Calculated properties

rev-vdW-DF2 gives Rb2Sr2Cl3I3 (Pmmm) a formation energy per atom of -2.13 eV atom⁻¹. LDA gives Ta3VSe10 (Pm) (at 5 GPa) an electronic DOS in a window of about ±0.4 eV centered on the Fermi energy of 0.449 states/eV per atom. rev-vdW-DF2 predicts that an ultrathin sheet of Mo₃Se₄Te₂ (remark: doubtful) has a work function Φ of 4.76 eV. EAM (force field) predicts that Ni3Al4 (C2/m) (+0.75% shear strain between [001] and [010]) has a total energy per atom referenced to zero strain of 0.118 meV atom⁻¹ and a shear stress τ of 0.363 GPa.